- CsCl-type NiAl bicrystal with S-for-Al substitution at its Σ5 (210)[001] symmetric tilt boundary, 5.45 solute atoms per nm²: r2SCAN + Landauer transport (remark: this method missed its lab check on pure metals' clean boundaries; may not be converged) specific resistance added to the clean boundary's 0.169 fΩ m², specific resistance 0.986 fΩ m², mean electron reflection probability 50.1 %, Landauer conductance per area 0.5080 ×10¹⁵ S/m²